1. Hg(BF₄)Cl (#12): r2SCAN+rVV10 shifted to the HSE06 gap refractive index at 589 nm (along b) 1.53, refractive index at 589 nm (at 52° from a) 1.64, refractive index at 589 nm (at 19° from c) 1.74
2. MnGe₄Se₅ (#79): r2SCAN shifted to the HSE06 gap refractive index at 589 nm (across c) 5.58, refractive index at 589 nm (along c) 4.96
3. C₁₃H₁₀BrNO (#2): r2SCAN+rVV10 shifted to the HSE06 gap refractive index at 589 nm (at 15° from b) 1.64, refractive index at 589 nm (along a) 1.92, refractive index at 589 nm (at 32° from c) 2.19
4. Mg14NiCoO16 (P4/mmm): r2SCAN+U shifted to the HSE06 gap refractive index at 589 nm (across c) 1.75, refractive index at 589 nm (along c) 1.77
5. MgSeO3 (Pnma): r2SCAN shifted to the HSE06 gap refractive index at 589 nm (along a) 1.64, refractive index at 589 nm (along b) 1.84, refractive index at 589 nm (along c) 1.83
6. Bi₂Ti₃(PO₄)₆ (#146): r2SCAN shifted to the HSE06 gap refractive index at 589 nm (across c) 1.93, refractive index at 589 nm (along c) 1.94
7. Dy₂VO₅ (#14): r2SCAN+U shifted to the HSE06 gap refractive index at 589 nm (at 29° from c) 1.93, refractive index at 589 nm (at 34° from a) 2.03, refractive index at 589 nm (along b) 2.07
8. hexagonal PuH₃ (#194): r2SCAN shifted to the HSE06 gap refractive index at 589 nm (across c) 2.81, refractive index at 589 nm (along c) 3.19